Simulation summary

formula  space group  case  theory  remark  ΔEf [eV]
InGa3N4  Pmm2  neutral Ga on the In site, 32-atom supercell, elemental reference states  optB88-vdW  doubtful: it includes the strain energy of another functional's geometry  -1.6